Simulation summary

Within BEEF-vdW, MgZnO2 [P4/mmm] (-1.5% uniaxial strain along [110]) is found to have an energy relative to the unstrained cell of 1.279 meV/atom and a uniaxial stress, positive in tension of -2.620 GPa.
Within GAM, Bi2O2Se [I4/mmm] (-1% uniaxial strain along [100]) is found to have an energy relative to the unstrained cell of 0.736 meV/atom and a uniaxial stress, positive in tension of -1.072 GPa.